{"compound": "LiAuF6", "space_group": "R-3", "system": "(10-10) surface, 5.8 Å film", "method": "HSE06@PBE", "valence band maximum below the vacuum level [eV]": 9.77}
{"compound": "VNbO4", "space_group": "I41md", "system": "(110) surface, 4.7 Å film", "method": "PBE+U", "valence band maximum below the vacuum level [eV]": 6.35}
{"compound": "WRuO4 (tungsten ruthenium oxide)", "space_group": "P-42_1m, no. 113", "system": "(001) slab, d_slab = 5.7 Å", "method": "DFT-PBE", "valence band maximum below the vacuum level [eV]": 5.15}
{"compound": "hexagonal Li3P", "space_group": "P63/mmc", "system": "(11-20) surface, 6.3 Å film", "method": "DFT-PBE", "valence band maximum below the vacuum level [eV]": 4.08}